Computed values

Calculations on gaseous CoCp(C2Me2)(CO)⁺ (doublet, cation of: (2-butyne)(carbonyl)(cyclopentadienyl)cobalt) with r²SCAN-D4//ωB97X-D3(BJ) yield an electronic spin-state splitting E_quartet − E_doublet of 1.07 eV.

Calculations on gaseous CoCp(CO)(py)⁺ (doublet, cation of: carbonyl(cyclopentadienyl)(pyridine)cobalt) with B2GP-PLYP-D3(BJ)//ωB97X-D3(BJ) (remark: spin-contaminated) yield an electronic spin-state splitting E_quartet − E_doublet of 0.75 eV.

Calculations on gaseous CoCp(CO)(NMe3)⁺ (doublet, cation of: carbonyl(cyclopentadienyl)(trimethylamine)cobalt) with PBE0-D3(BJ)//ωB97X-D3(BJ) yield an electronic spin-state splitting E_quartet − E_doublet of 0.49 eV.